Computed values

PBEsol on r2SCAN+rVV10 geometries predicts that perovskite-structured BaZrO3 with 1 vacancy on the Zr sublattice and 2 on the O sublattice per 8 f.u. (configuration: lowest-energy found, stress: none, space group: Pm, axes: pseudocubic (a ≤ b ≤ c)) (remark: not checked against measurements) has a mean Born dynamical charge of barium in the a direction of 2.77 e, an average Born dynamical charge of Ba along b of 2.77 e, a site-averaged BEC of Ba along c of 2.60 e, a mean Born dynamical charge of zirconium in the a direction of 5.38 e, an average Born dynamical charge of Zr along b of 5.40 e and a site-averaged BEC of Zr along c of 5.61 e.
PBEsol on r2SCAN+rVV10 geometries predicts that rock-salt SrO with 8 Ba for Sr in 16 formula units (one quasi-random cell, stress-free, space group P1, pseudocubic axes a ≤ b ≤ c) (remark: not checked against measurements) has a mean Born dynamical charge of barium in the a direction of 2.74 e, an average Born dynamical charge of Ba along b of 2.76 e, a site-averaged BEC of Ba along c of 2.76 e, a mean Born dynamical charge of strontium in the a direction of 2.47 e, an average Born dynamical charge of Sr along b of 2.46 e and a site-averaged BEC of Sr along c of 2.46 e.
PBEsol on r2SCAN+rVV10 geometries predicts that B1 CaO with 8 substitutional Ba on the Ca sublattice per 16-formula-unit supercell (single SQS, zero stress, space group P1, pseudocubic axes with a ≤ b ≤ c) (remark: not checked against measurements) has a mean Born dynamical charge of barium in the a direction of 2.76 e, an average Born dynamical charge of Ba along b of 2.77 e, a site-averaged BEC of Ba along c of 2.68 e, a mean Born dynamical charge of calcium in the a direction of 2.34 e, an average Born dynamical charge of Ca along b of 2.34 e and a site-averaged BEC of Ca along c of 2.37 e.
PBEsol on r2SCAN+rVV10 geometries gives a perovskite superlattice with BaTiO3 and BaZrO3 layered parallel to the (111) plane (1 and 1 cation planes in turn, stress-free, space group Fm-3m, pseudocubic axes a ≤ b ≤ c) (remark: not checked against measurements) a mean Born dynamical charge of barium in the a direction of 2.76 e, an average Born dynamical charge of Ba along b of 2.76 e, a site-averaged BEC of Ba along c of 2.76 e, a mean Born dynamical charge of zirconium in the a direction of 6.72 e, an average Born dynamical charge of Zr along b of 6.72 e and a site-averaged BEC of Zr along c of 6.72 e.
PBEsol on r2SCAN+rVV10 geometries predicts that (Ga, Ta) co-doped BaZrO3 perovskite (1 Ga and 1 Ta on Zr sites per 8 f.u.) (stress-free P4/m structure, most stable ordering found, pseudocubic frame with a ≤ b ≤ c) (remark: not checked against measurements; its symmetry isn't settled) has a mean Born dynamical charge of barium in the a direction of 2.76 e, an average Born dynamical charge of Ba along b of 2.76 e, a site-averaged BEC of Ba along c of 2.76 e, a mean Born dynamical charge of zirconium in the a direction of 6.07 e, an average Born dynamical charge of Zr along b of 6.08 e and a site-averaged BEC of Zr along c of 6.08 e.